DFT results

According to r2SCAN, orthorhombic-I HfO2 [Pbca, No. 61] (ε_[100] = -1%, uniaxial) has a longest distance from Hf to its first shell of neighbours of 2.198 Å and a mean transverse strain of 0.229 %.

According to r2SCAN+rVV10, HfWSe4 [P2/m, No. 10] (under biaxial strain of +2.25% in the (001) plane) has a longest distance from Hf to its first shell of neighbours of 2.663 Å and a strain normal to the (001) plane of -1.299 %.

According to r2SCAN, Hf3Fe [Cmcm, No. 63] (under biaxial strain of +1% in the (001) plane) has a longest distance from Hf to its first shell of neighbours of 2.614 Å and a strain normal to the (001) plane of -1.097 %.

At the r2SCAN level, ordered Hf3Al0.5Ga0.5N [Amm2, No. 38] (ε_[001] = +1.6%, uniaxial) shows a longest distance from Hf to its first shell of neighbours of 2.257 Å and a mean transverse strain of -0.424 %.